Calculated properties

HSEsol, of the electrons alone, at long wavelengths gives Bi2NbO9SmTi (No. 4) a double refraction of 0.038 and an index of refraction (n) of 2.298.

strained cells' stresses (r²SCAN) gives chalcopyrite AgInS2 (No. 122) (temperature: 600, bands: hse06, carriers: electrons, doping: 19) a longitudinal elastic stiffness given to AMSET of 79 GPa.